Simulation summary

zinc-blende boron nitride, interstitial Zn, charge +2, no free-carrier scattering / r²SCAN + T-matrix and Boltzmann transport (remark: this method missed its lab check on dopants that give free carriers; the defect's scattering is probably a little low; rough, as it's largely extrapolated to long waves) / κ_lat(300 K) at a defect concentration of 1×10²¹ cm⁻³ 74.6 W/mK
beta-Ga2O3 [C2/m], C on Ga's site, tetrahedral Ga site, charge +1, C relaxed off the site, no free-carrier scattering, 1e20 defects/cm³, averaged over directions / PBEsol (partly with r²SCAN force constants) + T-matrix and Boltzmann transport (remark: the same calculation in r2SCAN missed its lab check on dopants that give free carriers; the defect's scattering is probably a little low) / κ_lat at 300 K with boundary scattering (L = 20 nm) 4.90 W/mK / κ_lat at 300 K with boundary scattering (L = 100 nm) 7.61 W/mK / κ_lat at 300 K with boundary scattering (L = 1000 nm) 11.4 W/mK
ZB indium monophosphide, Se at the P position, charge +1, no free-carrier scattering, 1e20 defects/cm³ / PBEsol (partly with r²SCAN force constants) + T-matrix and Boltzmann transport (remark: the same calculation in r2SCAN missed its lab check on dopants that give free carriers; the defect's scattering is probably a little low) / κ_lat at 300 K with boundary scattering (L = 20 nm) 4.05 W/mK / κ_lat at 300 K with boundary scattering (L = 100 nm) 9.36 W/mK / κ_lat at 300 K with boundary scattering (L = 1000 nm) 18.7 W/mK
alpha-aluminum(III) oxide, C at the Al position, neutral, 1 unpaired electron, C relaxed off the site, 1e20 defects/cm³, averaged over directions / PBEsol (partly with r²SCAN force constants) + T-matrix and Boltzmann transport (remark: the same calculation in r2SCAN missed its lab check; leaves out scattering by the defect's spin or reorientation) / κ_lat at 300 K with boundary scattering (L = 20 nm) 10.7 W/mK / κ_lat at 300 K with boundary scattering (L = 100 nm) 17.4 W/mK / κ_lat at 300 K with boundary scattering (L = 1000 nm) 25.7 W/mK
4H-carborundum [P63mc], Co at the Si position, 4H polytype, hexagonal (h) Si site, charge -2, 3 unpaired electrons, no free-carrier scattering, averaged over directions / r²SCAN + T-matrix and Boltzmann transport (remark: this method missed its lab check on dopants that give free carriers; the defect's scattering is probably a little low; leaves out scattering by the defect's spin or reorientation) / lattice thermal conductivity at 300 K for a defect concentration of 1 × 10¹⁷ cm⁻³ 427 W/mK / lattice thermal conductivity at 300 K for a defect concentration of 1 × 10¹⁸ cm⁻³ 416 W/mK / lattice thermal conductivity (LTC) with 1 × 10^19 defects/cm^3 at T = 300 K 352 W/mK / κ_ph (T = 300 K, N_def = 1 × 10²⁰ cm⁻³) 212 W/mK / κ_lat(300 K) at a defect concentration of 1×10²¹ cm⁻³ 99.1 W/mK
rutile tin(IV) oxide [P42/mnm], interstitial Fe, charge +3, 5 unpaired electrons, no free-carrier scattering, 1e20 defects/cm³ / r²SCAN + T-matrix and Boltzmann transport (remark: this method missed its lab check on dopants that give free carriers; the defect's scattering is probably a little low; leaves out scattering by the defect's spin or reorientation) / lattice thermal conductivity perpendicular to the c axis at 300 K 22.1 W/mK / lattice contribution to the thermal conductivity in the c direction at 300 K 35.1 W/mK
ZnInGaO4 [R3m], Mg on In's site, ordered model, charge -1, no free-carrier scattering, 1e20 defects/cm³, averaged over directions / r²SCAN + T-matrix and Boltzmann transport (remark: this method missed its lab check on dopants that give free carriers; the defect's scattering is probably a little low; the real, disordered material conducts heat much less well) / phonon thermal conductivity at 300 K with defect-induced force-constant changes but no mass difference 23.4 W/mK
magnesium monoxide (MgO) [Fm-3m], O vacancy, charge +2, no free-carrier scattering / HSE06 (partly with r²SCAN force constants) + T-matrix and Boltzmann transport (remark: the same calculation in r2SCAN missed its lab check on dopants that give free carriers; the defect's scattering is probably a little low; a lower structure may have been missed; this charge state may not be the stable one) / lattice thermal conductivity at 300 K for a defect concentration of 1 × 10¹⁷ cm⁻³ 54.8 W/mK / lattice thermal conductivity at 300 K for a defect concentration of 1 × 10¹⁸ cm⁻³ 54.7 W/mK / lattice thermal conductivity (LTC) with 1 × 10^19 defects/cm^3 at T = 300 K 53.2 W/mK / κ_ph (T = 300 K, N_def = 1 × 10²⁰ cm⁻³) 43.4 W/mK / κ_lat(300 K) at a defect concentration of 1×10²¹ cm⁻³ 22.3 W/mK
wurtzite aluminium nitride [P63mc], W at the Al position, charge +1, 2 unpaired electrons, no free-carrier scattering, 1e20 defects/cm³, averaged over directions / PBEsol (partly with r²SCAN force constants) + T-matrix and Boltzmann transport (remark: the same calculation in r2SCAN missed its lab check on dopants that give free carriers; leaves out scattering by the defect's spin or reorientation) / phonon thermal conductivity at 300 K with the defect's mass mismatch but unchanged force constants 112 W/mK
zinc-blende GeSi, interstitial O, ordered model, neutral, 1e20 defects/cm³ / r²SCAN + T-matrix and Boltzmann transport (remark: this method missed its lab check; the real, disordered material conducts heat much less well; rough, as an atom is too loosely held to be harmonic) / lattice thermal conductivity κ_L at 300 K with the defect modeled as a massless force-constant perturbation 65.2 W/mK
argutite (germanium(IV) oxide), In at the Ge position, charge -1, no free-carrier scattering, 1e20 defects/cm³, averaged over directions / r²SCAN + T-matrix and Boltzmann transport (remark: this method missed its lab check on dopants that give free carriers) / phonon thermal conductivity at 300 K with the defect's mass mismatch but unchanged force constants 49.8 W/mK
zinc-blende gallium monoarsenide, Au at the Ga position, charge -2, no free-carrier scattering, 1e20 defects/cm³ / PBEsol (partly with r²SCAN force constants) + T-matrix and Boltzmann transport (remark: the same calculation in r2SCAN missed its lab check on dopants that give free carriers; from a small supercell, whose images affect the defect strongly) / phonon thermal conductivity at 300 K with the defect's mass mismatch but unchanged force constants 22.1 W/mK
diamond-cubic germanium [Fd-3m], Si substitutional, neutral, 1e20 defects/cm³ / r²SCAN + T-matrix and Boltzmann transport (remark: this method missed its lab check) / phonon thermal conductivity at 300 K with the defect's mass mismatch but unchanged force constants 54.6 W/mK / phonon thermal conductivity at 300 K with defect-induced force-constant changes but no mass difference 59.7 W/mK
wurtzite zinc monoxide [P63mc], Ge at the Zn position, charge +2, no free-carrier scattering, 1e20 defects/cm³, averaged over directions / HSE06 (partly with r²SCAN force constants) + T-matrix and Boltzmann transport (remark: the same calculation in r2SCAN missed its lab check on dopants that give free carriers) / phonon thermal conductivity at 300 K with the defect's mass mismatch but unchanged force constants 53.9 W/mK
diamond cubic Si [Fd-3m], Be on Si's site, charge -2, no free-carrier scattering, 1e20 defects/cm³ / HSE06 (partly with r²SCAN force constants) + T-matrix and Boltzmann transport (remark: the same calculation in r2SCAN missed its lab check on dopants that give free carriers) / phonon thermal conductivity at 300 K with the defect's mass mismatch but unchanged force constants 150 W/mK / phonon thermal conductivity at 300 K with defect-induced force-constant changes but no mass difference 142 W/mK
diamond (carbon), interstitial Zn, neutral, 1e20 defects/cm³ / PBEsol (partly with r²SCAN force constants) + T-matrix and Boltzmann transport (remark: the same calculation in r2SCAN missed its lab check; from a small supercell, whose images affect the defect strongly) / lattice thermal conductivity κ_L at 300 K with the defect modeled as a massless force-constant perturbation 640 W/mK